Calculated properties

Within DFT-r2SCAN, ZrTi3N4 (Cmmm) is found to have a calculated E_g of 0.0 eV. Within HSEsol, brownmillerite In₂O₅Sr₂ (Ima2) is found to have a calculated E_g of 2.3 eV. AlGa₇P₈ (F4̄3m) was studied in DD-RSH-CAM with spin-orbit coupling, where its calculated E_g equals 2.3 eV. Cs₂O₂Sn (P1̄) was studied in DFT-HSE06, where its calculated E_g equals 2.3 eV. MoO₆Sc₂ (P4₂/mnm) was studied in r2SCANh, where its calculated E_g equals 2.9 eV. Bi₂Ca₃O (Cmcm) was studied in DFT-r2SCAN, where its calculated E_g equals 0.0 eV. Within r2SCANh, LuGaO3 (P63cm) is found to have a calculated E_g of 4.4 eV. Within DFT-HSE06, Hf₂La₂O₅S₂ (I4/mmm) is found to have a calculated E_g of 3.3 eV. Cu3Mn3Te8 (R-3m) was studied in DFT-r2SCAN, where its calculated E_g equals 0.0 eV. Within r2SCAN+rVV10, Ga₄GeSb₂Se (I4̄) is found to have a calculated E_g of 0.5 eV. InNaP₂Se₆ (P3̄1c) was studied in DFT-r2SCAN, where its calculated E_g equals 1.6 eV. LiMnO₄Ti (C2/c) was studied in DFT-r2SCAN, where its calculated E_g equals 1.0 eV. Within r2SCANh, B₂HgO₆Sn (R3̄) is found to have a calculated E_g of 3.3 eV. Within DFT-HSE06, Ag₂Al₂S₃Se (C2) is found to have a calculated E_g of 2.9 eV. Within DFT-HSE06, La6Al11NbO28 (C2) is found to have a calculated E_g of 5.1 eV. Within DFT-r2SCAN, B₂O₆SnTi (R3̄) is found to have a calculated E_g of 2.2 eV.